DFT results

formula & symmetry & method & result \\
\hline
Ta2BP & P63/mmc & r²SCAN & mean net atomic charge of Ta from Bader analysis 1.54 e; mean net atomic charge of B from Bader analysis -1.74 e; mean net atomic charge of P from Bader analysis -1.33 e \\
AsNiTi2 & P2_1/m, No. 11 & r²SCAN & mean net atomic charge of Ti from Bader analysis 1.37 e; mean net atomic charge of Ni from Bader analysis -1.28 e; mean net atomic charge of As from Bader analysis -1.47 e \\
B9BaNaO15 & R3c, No. 161 & r²SCAN & mean net atomic charge of Na from Bader analysis 0.90 e; mean net atomic charge of Ba from Bader analysis 1.74 e; mean net atomic charge of B from Bader analysis 2.43 e; mean net atomic charge of O from Bader analysis -1.64 e \\
Br2Ca3Cu2O4 & I4/mmm, No. 139 & r²SCAN+U+rVV10 & mean net atomic charge of Ca from Bader analysis 1.57 e; mean net atomic charge of Cu from Bader analysis 1.05 e; mean net atomic charge of O from Bader analysis -1.31 e; mean net atomic charge of Br from Bader analysis -0.78 e \\
PuSBr & Pmmn & r²SCAN+rVV10 & mean net atomic charge of Pu from Bader analysis 1.88 e; mean net atomic charge of S from Bader analysis -1.22 e; mean net atomic charge of Br from Bader analysis -0.66 e \\
Ba4AgAu3 & Pm & r²SCAN & mean net atomic charge of Ba from Bader analysis 1.17 e; mean net atomic charge of Ag from Bader analysis -0.93 e; mean net atomic charge of Au from Bader analysis -1.25 e \\
CoNbPd & Cmcm, No. 63 & r²SCAN & mean net atomic charge of Nb from Bader analysis 1.13 e; mean net atomic charge of Co from Bader analysis -0.57 e; mean net atomic charge of Pd from Bader analysis -0.56 e \\
IrPt2Sc4 & R-3m, No. 166 & r²SCAN & mean net atomic charge of Sc from Bader analysis 1.61 e; mean net atomic charge of Ir from Bader analysis -1.80 e; mean net atomic charge of Pt from Bader analysis -2.32 e \\